Simulation summary

r2SCAN+rVV10 run on MnCr₂GeTe₆ (R3) finished: principal component of the electric field gradient at the manganese site = 0.42 ×10²¹ V/m², electric field gradient asymmetry η at the manganese nucleus = 0.00, Mn NQCC (absolute value) = 3.36 MHz, highest nuclear quadrupole resonance frequency of manganese = 1.01 MHz, principal component of the electric field gradient at the germanium site = 1.53 ×10²¹ V/m², electric field gradient asymmetry η at the germanium nucleus = 0.00
DFT-r2SCAN run on Zr₂Co (C2/m) finished: spectral width of the indefinite-permittivity range = 0.00 eV, mean imaginary dielectric constant ε₂ due to interband transitions at wavelengths of 800 to 2500 nm = 46